CaHfF6 (Fm-3m); r²SCAN; density 3.589 g/cm³; mean distance to the nearest neighbour 2.033 Å; lattice constant a 8.506 Å; mean distance from the Hf site to its 6 nearest neighbours 2.002 Å [measured: a = 8.462 Å (ordered ReO3 type, cubic, 298 K)]
monoclinic RbAgAlF₆ (C2); r²SCAN; density 3.621 g/cm³; mean distance to the nearest neighbour 1.953 Å; lattice constant a 5.635 Å; lattice constant b 9.282 Å; lattice constant c 5.863 Å; β of the conventional cell 91.45 °
cubic VIr (Pm3̄m); r²SCAN; density 14.33 g/cm³; mean distance to the nearest neighbour 2.635 Å; lattice constant a 3.043 Å; mean distance from the Ir site to its 8 nearest neighbours 2.635 Å
tetragonal Fe₃Ir₄Ga (P4/mmm); r²SCAN; density 15.32 g/cm³; mean distance to the nearest neighbour 2.606 Å; lattice constant a 4.255 Å; lattice constant c 6.023 Å; mean distance from the Ir site to its 14 nearest neighbours 2.779 Å